| crystal | space group | case | method | surface energy [J/m²] |
|---|---|---|---|---|
| tetragonal strontium iron silicide SrFe2Si2(103) surface | I4/mmm, tetragonal | no spin | PBEsol | 1.6 |
| cubic CdCs6Br6Cl2(511) surface | Fm-3m, cubic | - | r²SCAN+rVV10 | 0.2 |
| double perovskite IrCaBa2O6(110) surface | - | - | r2SCAN | 1.1 |
| cubic cobalt sulfide CoS2(201) surface | Pa-3, cubic | - | r²SCAN+rVV10 | 1.1 |
| rhombohedral Sc-Nb-Mn compound ScNbMn4(20-25) surface | R3m, rhombohedral | - | r²SCAN+rVV10 | 2.3 |
| cubic SnPo(311) surface | Fm-3m, cubic | - | r²SCAN+rVV10 | 0.4 |
| rhombohedral cobalt beryllium silicide Co7BeSi3(11-20) surface | R3m, rhombohedral | - | PBEsol | 2.4 |
| trigonal magnesium zinc phosphide Mg2ZnP2(01-12) surface | P3m1, trigonal | - | r2SCAN | 0.7 |